Computed values

- •C≡Si_3 centre near the polar-face 4H-SiC/SiO2 interface, 0.8 Å into the 4H-SiC from interface 2, the C face, (000-1), of 4H-SiC against SiO2, total charge 0, reaction: C-H + H2O → C-OH + H2: RPBE (remark: one path at one site in one model; not checked against measurements) energy of the initial state relative to the neutral passivated site alone and H2O in the gas 1.83 eV, energy of the transition state relative to the neutral passivated site alone and H2O in the gas 5.66 eV, energy of the final state relative to the neutral passivated site alone and H2O in the gas 3.94 eV